clean TiN(100), HfCl4 adsorbed on a full inhibitor layer of 3-hexyne (bound by hexyne → C6H9* + ½ H2; 2.8 per nm²), less one molecule per cell,, 1.78 nm² cell | rev-vdW-DF2//r²SCAN+rVV10 (remark: not checked against measurements; its electronic state is in doubt) | molecular ΔE_ads (negative for binding): -1.63 eV
methylated amorphous SiO₂ as a model for SiOCH, with 2.8 Si–CH₃ nm⁻² and 1.4 OH nm⁻², TiI4 adsorbed, 1.45 nm² cell | HSE06-D3(BJ)//r²SCAN+rVV10 (remark: not checked against measurements; one patch of a glass that a learned potential made; the slab may have a lower form) | molecular ΔE_ads (negative for binding): -0.92 eV
non-crystalline Si₃N₄ with 4.3 surface NH₂ and 4.3 surface NH per square nanometer, tetrakis(dimethylamido)hafnium adsorbed on a full inhibitor layer of HCOOH (bound by HCOOH + NH2* → CHO2* + NH3; 4.3 per nm²), less one molecule per cell,, 1.16 nm² cell | ωB97M-V//r²SCAN+rVV10 (remark: not checked against measurements; one patch of a glass that a learned potential made; the slab has a lower form) | molecular ΔE_ads (negative for binding): -1.21 eV
amorphous HfO2 with 6.7 OH per nm², (cyclopentadienyl)tris(dimethylamido)hafnium adsorbed on a full inhibitor layer of butylphosphonic acid (bound by BuPO3H2 + OH* → PC4H10O3* + H2O; 3.3 per nm²), less one molecule per cell,, 1.19 nm² cell | HSE06-D3(BJ)//r²SCAN+rVV10 (remark: not checked against measurements; one patch of a glass that a learned potential made) | molecular ΔE_ads (negative for binding): -1.31 eV
bare Ru(0001), MoO2Cl2 adsorbed on a full inhibitor layer of butanethiol (bound by BuSH → C4H9S* + ½ H2; 5.7 per nm²), less one molecule per cell,, 1.57 nm² cell | optB88-vdW//r²SCAN+rVV10 (remark: not checked against measurements; it binds more strongly between the inhibitors; the adsorbed precursor is ionized, so this holds only at about one per cell) | molecular ΔE_ads (negative for binding): -1.06 eV
clean copper (111) surface, RuO4 adsorbed on a full inhibitor layer of hexanethiol (bound by HexSH → C6H13S* + ½ H2; 6.1 per nm²), less one molecule per cell,, 1.48 nm² cell | optB88-vdW//r²SCAN+rVV10 (remark: not checked against measurements) | molecular ΔE_ads (negative for binding): -2.54 eV
AlN(0001) with every outermost Al atom capped, 75% by NH₂ and 25% by NH₃, bis(cyclopentadienyl)dimethylhafnium adsorbed, 1.00 nm² cell | rev-vdW-DF2//r²SCAN+rVV10 (remark: not checked against measurements; the polar slab has an unscreened field) | molecular ΔE_ads (negative for binding): -0.59 eV
clean cobalt (0001) surface, bis(cyclopentadienyl)cobalt adsorbed on a full inhibitor layer of acetylacetone (enol) (bound by Hacac → C5H7O2* + ½ H2; 2.7 per nm²), less one molecule per cell,, 1.47 nm² cell | optB88-vdW//r²SCAN+rVV10 (remark: not checked against measurements) | molecular ΔE_ads (negative for binding): -1.27 eV